| Formula | Space group | Case | Theory | Remark | Result |
|---|---|---|---|---|---|
| Mn0.75Co0.25Pt3 | Pm-3m, cubic | random solid solution | r2SCAN | - | mean nearest neighbour distances (Mn–Pt) 2.76 Å; mean nearest neighbour distances (Co–Pt) 2.75 Å |
| alpha-BaSn(PO4)2 | - | substitutional K on the Ba site | r2SCAN with HSE06 band edges | further charges may be stable | emission width at 300 K (electron capture at charge 0) 0.84 eV |
| monoclinic WO2 | P2_1/c, monoclinic | (011) surface plane, O termination above O and W4O4, from the bulk band edges | r2SCAN+U | - | ionization energy 5.2 eV |
| CaBi6V4O20 | P-1, triclinic | self-localized hole | r2SCAN | - | trapping energy 0.31 eV; level above valence band 1.11 eV; distortion energy 0.80 eV |
| Au3SnP7 | P2_1/m, monoclinic | substitutional Si on the P site, 4f (0.17, 0.08, 0.83), growth limit minimizing the defect's ΔH_f | r2SCAN with HSE06 band edges | - | formation energy with Fermi level in mid gap 0.27 eV |
| Mg2Mo3O8 | P63mc | O vacancy, site 2a at 0 0 0.08 | DD-RSH-CAM | further charges may be stable | transition level above valence band (+1/0) 1.19 eV; transition level below conduction band (+1/0) 1.09 eV |
| ordered Sr0.5Ca0.5F2 | R-3m, rhombohedral | substitutional O on the F site, multiplicity 6, Wyckoff letter c, fractional position 0, 0, 0.38 | r2SCAN with HSE06 band edges | - | unpaired electrons (charge +2) 1; unpaired electrons (charge +1) 0.00; unpaired electrons (charge 0) 1; unpaired electrons (charge -1) 0.00 |
| monoclinic ZrO2 | P2_1/c, monoclinic | vacancy–Ti defect pair (v_O–Ti_Zr) | HSE06 | - | net spin moment (charge +3) 1 μB; net spin moment (charge +2) 0 μB; net spin moment (charge +1) 1 μB; net spin moment (charge 0) 2 μB; net spin moment (charge -1) 1 μB |
| CuMgZnF6 | P4_2nm, tetragonal | (101) surface plane, F termination above Cu, F and F, from the bulk band edges | r2SCAN | - | electron affinity 5.5 eV |
| RbSbF6 | R-3, rhombohedral | (01-12) surface plane, F termination above F | r2SCAN | - | filled surface states above valence top 0.30 eV; tensile surface stress averaged over directions 0.2 N/m |
| Gd6IrO12 | R-3, rhombohedral | (11-20) surface plane, Gd termination above O, from the bulk band edges | r2SCAN | - | electron affinity 3.0 eV |
| Sr3B6O11F2 | P2_1, monoclinic | substitutional Si on the B site, position 2a, x/a = 0.1, y/b = 0.86, z/c = 0.94 | HSE06 | - | transition level above valence band (+1/-1) 5.13 eV; transition level below conduction band (+1/-1) 2.12 eV |